r²SCAN+rVV10 gives a supported In cluster of 5 atoms on α-SiO2(101) (cristobalite) with 4.9 single SiOH/nm² (putative global minimum, unreacted with the surface) (remark: this method missed its lab check; a larger cell may hold a lower, longer shape) an energy required to detach a single atom from the cluster onto the bare surface as an isolated adatom of 1.34 eV. r²SCAN+rVV10 gives a 4-atom Cu cluster on bare Si(100), with buckled dimers (p(2×2)) (lowest form found, unreacted with the surface) (remark: this method missed its lab check; may include a change of the surface itself; an atom lies within the surface) an energy required to detach a single atom from the cluster onto the bare surface as an isolated adatom of 0.49 eV. r²SCAN+rVV10 predicts that a 6-atom Ir cluster on TiN(111), with a full layer of O in the places of the next N, and H on one O in three (lowest form found, unreacted with the surface) (remark: this method missed its lab check; a larger cell may hold a lower, longer shape; rests on an intact structure that is metastable against reacting with the surface; the program warned about an electronic state; an idealized termination) has an energy required to detach a single atom from the cluster onto the bare surface as an isolated adatom of 4.52 eV.